{"compound": "orthorhombic ScNaB14", "space_group": "Imma, No. 74", "method": "r2SCAN meta-GGA", "energy separation between the two highest valence bands [eV]": 0.76}
{"compound": "rhombohedral CuNi2Y", "space_group": "R-3m, No. 166", "method": "r2SCAN meta-GGA", "abs. cross section per particle volume (small sphere in water, 400–700 nm) [μm²/μm³]": 18, "abs. cross section per particle volume (small sphere in water, 700–1350 nm) [μm²/μm³]": 4.9}
{"compound": "rhombohedral ordered K0.5Na0.5Cl", "space_group": "R-3m, No. 166", "method": "r2SCAN+rVV10", "energy separation between the two highest valence bands [eV]": 0.00}
{"compound": "Ba2PdUO6", "space_group": "C2/m", "method": "HSE06 hybrid DFT", "calculated minimum direct band gap [eV]": 2.81, "calculated Eg^SOC [eV]": 2.73, "calculated min. direct gap (incl. SOC) [eV]": 2.73}
{"compound": "NbRh2Zn", "space_group": "Pmmn", "method": "r2SCAN meta-GGA", "spectral reflectance R(λ) at 450 nm [%]": 57, "spectral reflectance R(λ) at 550 nm [%]": 57, "spectral reflectance R(λ) at 633 nm [%]": 56, "spectral reflectance R(λ) at 650 nm [%]": 56}
{"compound": "monoclinic Sn2FeY2", "space_group": "C2/m, No. 12", "method": "r2SCAN meta-GGA", "normalized volume derivative of the magnetic moment, (V/M)(dM/dV)": 0.54, "modulus of hydrostatic compression [GPa]": 74.1}
{"compound": "rhombohedral TaLaBa2O6", "space_group": "R-3, No. 148", "method": "GW (G0W0@r2SCAN)", "calculated VBM–CBM gap [eV]": 5.6}
{"compound": "tetragonal Nb5S4", "space_group": "I4/m, No. 87", "method": "r2SCAN meta-GGA", "B0 [GPa]": 143}
{"compound": "orthorhombic OsCe3", "space_group": "Pnma, No. 62", "method": "r2SCAN meta-GGA", "average QTAIM charge of Ce [e]": 0.69, "average QTAIM charge of Os [e]": -2.08}
{"compound": "Ag5SF2", "space_group": "Cm", "method": "r2SCAN meta-GGA", "mean Ag Bader volume [Å3]": 17.5, "mean S Bader volume [Å3]": 19.9, "mean F Bader volume [Å3]": 11.9}
{"compound": "tetragonal IrLa4S3", "space_group": "I4/mmm, No. 139", "method": "r2SCAN+rVV10", "unscreened Drude plasma frequency ħω_p [eV]": 2.91, "lowest bare plasma energy over all polarisations [eV]": 2.29, "lowest plasmon energy ħω_pl [eV]": 11.57, "fraction of incident sunlight absorbed by an opaque specimen [%]": 61, "visible transmittance T_vis at a film thickness of 10 nm [%]": 60, "width of the hyperbolic frequency range [eV]": 0.00}
{"compound": "rhombohedral UCd2PbO6", "space_group": "R-3, No. 148", "method": "r2SCAN + spin-orbit coupling", "valence-band spin splitting [meV]": 0.00, "valence-band spin-splitting coefficient α [eV Å]": 0.00, "spin-orbit-induced spin splitting in the conduction band [meV]": 0.00, "coefficient α of the linear-in-k spin splitting in the conduction band [eV Å]": 0.00}
{"compound": "monoclinic C18H10Br2N2O2S", "space_group": "C2/c, No. 15", "method": "r2SCAN+rVV10", "calculated VBM–CBM gap [eV]": 2.5}
{"compound": "tetragonal CuRh4Ti3", "space_group": "P4/mmm, No. 123", "method": "r2SCAN meta-GGA", "dip position in the reflection spectrum [nm]": 570, "minimum reflectance of the dip [%]": 51}
{"compound": "monoclinic NpK2Se3", "space_group": "C2/m, No. 12", "method": "r2SCAN+rVV10", "effective mass mn* for electrons 5° away from the a axis [m_e]": 22, "electron effective mass along b [m_e]": 27}
{"compound": "orthorhombic IrRuNb14", "space_group": "Cmmm, No. 65", "method": "r2SCAN meta-GGA", "spectral reflectance R(λ) at 450 nm [%]": 59, "spectral reflectance R(λ) at 550 nm [%]": 64, "spectral reflectance R(λ) at 633 nm [%]": 66, "spectral reflectance R(λ) at 650 nm [%]": 66}